Simulation summary

formula; symmetry; system; functional; result
CaPtAs2O8; C2/m, no. 12; biaxial ε_∥ = +2%, (001) plane; PET-MAD-S 1.6 (machine-learned potential); "energy relative to the unstrained structure 4.082 meV atom⁻¹; half-trace of the in-plane stress tensor (compression negative) 2.547 GPa"
Sb4Se3; R-3m, no. 166; [1-100] axis strained uniaxially by -2%; HSE06+D3(BJ); "energy relative to the unstrained structure 2.112 meV atom⁻¹; uniaxial normal stress (compression negative) -1.262 GPa"
ordered AlP0.5Sb0.5; Pmc2_1, no. 26; biaxial ε_∥ = -0.5%, (001) plane; DFT-PBEsol; "energy relative to the unstrained structure 0.596 meV atom⁻¹; half-trace of the in-plane stress tensor (compression negative) -0.749 GPa"
lithium nitride Li3N; Pm-3m, no. 221; [001] axis strained uniaxially by -1.5%; DFT-PBEsol; "energy relative to the unstrained structure 1.454 meV atom⁻¹; uniaxial normal stress (compression negative) -1.805 GPa"
ordered Sc0.5Al0.25Ga0.25N; C2/m, no. 12; biaxial ε_∥ = +1.2%, (001) plane; DFT-r2SCAN; "energy relative to the unstrained structure 3.353 meV atom⁻¹; half-trace of the in-plane stress tensor (compression negative) 4.282 GPa"
niobium arsenide NbAs; I4_1md, no. 109; +3.6% [100]/[001] shear strain; N12; "energy relative to the unstrained structure 6.171 meV atom⁻¹; stress in shear 3.507 GPa"
In2SnS; I-42d; +1.5% uniaxial strain along [110]; DFT-HSE06; "energy relative to the unstrained structure 1.368 meV atom⁻¹; uniaxial normal stress (compression negative) 0.913 GPa"
Ti2TaMoNb2C6; C2, no. 5; biaxial ε_∥ = -1.5%, (001) plane; PET-MAD-S 1.6 (machine-learned potential); "energy relative to the unstrained structure 6.697 meV atom⁻¹; half-trace of the in-plane stress tensor (compression negative) -6.892 GPa"
B2PAs; I-42d, no. 122; biaxial ε_∥ = +0.8%, (100) plane; DFT-PBEsol; "energy relative to the unstrained structure 1.684 meV atom⁻¹; half-trace of the in-plane stress tensor (compression negative) 2.722 GPa"
ordered Sn0.25Ge0.625Si0.125; P3m1, no. 156; [0001] axis strained uniaxially by +1.5%; DFT-r2SCAN; "energy relative to the unstrained structure 2.416 meV atom⁻¹; uniaxial normal stress (compression negative) 2.012 GPa"
Pb6CdSTe6; R3m, no. 160; biaxial ε_∥ = -0.75%, (0001) plane; MACE-MPA-0 (machine-learned potential); "energy relative to the unstrained structure 0.696 meV atom⁻¹; half-trace of the in-plane stress tensor (compression negative) -0.449 GPa"
ordered BiSbS1.5Te1.5; R-3m, no. 166; +2.25% [1-100]/[0001] shear strain; r²SCAN+D3(BJ); "energy relative to the unstrained structure 0.914 meV atom⁻¹; stress in shear 0.457 GPa"
potassium tin hydride KSnH; Ama2, no. 40; biaxial ε_∥ = -3%, (001) plane; DFT-PBEsol; "energy relative to the unstrained structure 6.143 meV atom⁻¹; half-trace of the in-plane stress tensor (compression negative) -1.188 GPa"
barium aluminum tantalum oxide Ba2AlTaO6; Fm-3m, no. 225; [001] axis strained uniaxially by +1.5%; PET-OMAD-S+D3(BJ) (machine-learned potential); "energy relative to the unstrained structure 1.664 meV atom⁻¹; uniaxial normal stress (compression negative) 2.827 GPa"
BaZnO2; Cmcm; -1% biaxial strain in the (010) plane; DFT-r2SCAN; "energy relative to the unstrained structure 1.709 meV atom⁻¹; half-trace of the in-plane stress tensor (compression negative) -1.804 GPa"
rhombohedral Al4C3; -; +5.4% [0001]/[11-20] shear strain; DFT (LDA); "energy relative to the unstrained structure 11.36 meV atom⁻¹; stress in shear 6.083 GPa"